{"compound": "RbPd2As2 (001) surface", "space_group": "No. 12", "method": "DFT (r2SCAN)", "work function [eV]": 0.9}
{"compound": "Au5Al6O12", "space_group": "P2/m", "system": "(13-1) surface", "method": "DFT (r2SCAN)", "work function [eV]": 5.6}
{"compound": "Co8Si (301) surface", "space_group": "No. 139", "method": "DFT (r2SCAN)", "work function [eV]": 5.0}
{"compound": "SrCuGa", "space_group": "P213", "system": "(110) surface", "method": "DFT (r2SCAN)", "work function [eV]": 2.6}